wurtzite AlN (P63mc), C on N's site next to Li on Al's site, charge 0, spin 1/2, about Cs symmetry, nucleus: Al with 3 N at 1.84 to 2.01 Å, 1 C at 1.90 Å and 2 Al at 2.53 Å, 1.9 Å from the atom with the most spin by DD-PBE0 on HSE06 geometries (remark: this charge is never the stable one) => e²qQ/h of ²⁷Al 17.6 MHz, N↑ − N↓ in the atom's Voronoi cell 0.005 electrons
α-Al2O3, Cl–Ca complex (ClO–CaAl), charge +1, spin 1/2, about C1 symmetry, nucleus: Al with 6 O at 1.80 to 2.04 Å, 2.01 Å from the atom with the most spin by PBEsol on HSE06 geometries => e²qQ/h of ²⁷Al 5.40 MHz, N↑ − N↓ in the atom's Voronoi cell -0.005 electrons